AlBN₂ (space group Cm), biaxial ε_∥ = -0.5%, (010) plane | r2SCAN+rVV10 | mean atomic volume 9 Å³ per atom
Ga₄AlP₄As (space group Imm2), biaxial ε_∥ = +1.6%, (010) plane | MACE-MPA-0 (machine-learned potential) | mean atomic volume 22 Å³ per atom